Computed values

## ScGaO3 (space group C2/m), temperature: 300, mass of: Sc, mass: 69.7
Boltzmann equation in the hybrid HSE06, with Sc's mass set to 69.7 results
direction-averaged lattice thermal conductivity κ_lat at 300 K from the HSE06 phonon BTE with one element's atomic mass altered: 21.74 W/(m·K)
κL along the highest-κL direction with one element's mass modified (BTE, HSE06, 300 K): 31.74 W/(m·K)
lowest directional κL at 300 K from the HSE06 phonon Boltzmann transport equation with one element's mass modified: 15.18 W/(m·K)
lattice thermal conductivity anisotropy ratio κ_max/κ_min at 300 K (BTE, HSE06, one element's mass changed): 2.09
HSE06-BTE mean phonon thermal conductivity κph at 300 K with no isotope disorder and the mass of one element substituted: 21.89 W/(m·K)
average fractional linewidth Γ/ω at T = 300 K from the HSE06 phonon BTE with a fictitious mass for one atomic species: 1.08 %

## Co2 Ga3 Mn1 (space group P4/mmm, No. 123)
DFT (r2SCAN) results
width of the energy window where the principal components of Re ε differ in sign: 0.00 eV
C* (CIE L*C*h): 3
CIE 1976 lightness (L*): 74
a* value: 0.00
b* color value (+ yellow, − blue): 3
lowest plasma energy Ep over electric-field directions: 3.27 eV

## GaGeTe3 (space group R3m)
r2SCAN+D4 results
net magnetic moment μ: 0.00 μB per atom

## C1 Ta1(10-12) surface (space group P63/mmc, No. 194)
DFT (r2SCAN) results
surface formation energy: 2.36 J m⁻²
measured: C1 Ta1 (phase not stated): mean surface energy = 1.29 J/m² (1373 K)